Computed values

crystal  symmetry  system  measured  functional  result
LaO(O2)  Cmcm, No. 63  -  -  r2SCAN+rVV10  bulk modulus 105 GPa
lithium cyanide (LiCN)  Pnma, No. 62  -  formation enthalpy -121 kJ/mol  r²SCAN  energy of formation -0.33 eV/atom
Pd3S4  Fd-3m, No. 227  (331)-oriented surface  -  RPBE  surface energy 0.39 J/m2
In3GaO6  R-3  -  -  HSE  net moment 0.00 μB/atom
Li32Ta31SiO64  Cm, No. 8  -  -  r²SCAN  density 9.41 g/cm³; energy above competing phases 43 meV/atom; cohesive energy 6.33 eV/atom
Ta4Nb8O28ClF3  Cmmm, No. 65  (021)-oriented surface  -  r²SCAN  surface energy 0.61 J/m2
Ga4SnSb2Te  I-42m, No. 121  -  -  r2SCAN+rVV10  energy of formation -0.18 eV/atom
Y4Al3Si  Imm2, No. 44  (001)-oriented surface  -  RPBE  adsorption energy of H by RPBE -0.41 eV; adsorption energy of CH3 by RPBE 0.37 eV; adsorption energy of H less that of CH3 by RPBE -0.79 eV